First-principles data

r2SCAN with HSE06 band edges run on Sn3O4 in P42/mbc, O vacancy, site 8g at 0.33 0.83 0.25 finished: double donor level (2+/+) above Ev = 0.53 eV, double donor level (2+/+) below Ec = 1.82 eV, donor level (+/0) above Ev = 0.67 eV, donor level (+/0) below Ec = 1.68 eV, acceptor level (0/-) above Ev = 1.99 eV, acceptor level (0/-) below Ec = 0.37 eV
r2SCAN with HSE06 band edges run on Mg2ZnP2 in P3m1, Zn vacancy (remark: further charges may be stable) finished: transition level (4+/2+) above Ev = 0.03 eV, transition level (4+/2+) below Ec = 1.62 eV, transition level (2+/2-) above Ev = 0.07 eV, transition level (2+/2-) below Ec = 1.58 eV
HSE run on orthorhombic ZnSiN2 in Pna21, interstitial H finished: transition level (+/-) above Ev = 3.49 eV, transition level (+/-) below Ec = 1.34 eV
HSE run on hexagonal GaN, calcium-iron pair (Ca_Ga–Fe_Ga) finished: donor level (+/0) above Ev = 0.08 eV, donor level (+/0) below Ec = 3.11 eV, acceptor level (0/-) above Ev = 0.76 eV, acceptor level (0/-) below Ec = 2.44 eV
HSE run on AlIn₇P₈ in F4̄3m, indium vacancy (V_In), 4a site at (0, 0, 0) (remark: further charges may be stable) finished: transition level (+/3-) above Ev = 1.29 eV, transition level (+/3-) below Ec = 0.41 eV
PBE0 run on monoclinic ZrO₂ in P2₁/c, niobium-fluorine pair (Nb_Zr–Fᵢ) (remark: Nb_Zr–F_i(+2) can rearrange into a lower defect; Nb_Zr–F_i(+2) is lower with its parts further apart; Nb_Zr–F_i can rearrange into a lower defect; the host may rearrange around Nb_Zr–F_i(+2)) finished: double donor level (2+/+) above Ev = 0.76 eV
r2SCAN with HSE06 band edges run on zinc-blende AlP, cobalt-on-aluminum substitution (Co_Al) finished: donor level (+/0) above Ev = 0.42 eV, donor level (+/0) below Ec = 1.87 eV, acceptor level (0/-) above Ev = 0.88 eV, acceptor level (0/-) below Ec = 1.41 eV
r2SCAN with HSE06 band edges run on Sr₇GeN₆ in Pbcn, interstitial nitrogen (Nᵢ) (remark: further charges may be stable) finished: transition level (3+/+) above Ev = 0.07 eV, transition level (3+/+) below Ec = 2.08 eV, donor level (+/0) above Ev = 1.37 eV, donor level (+/0) below Ec = 0.79 eV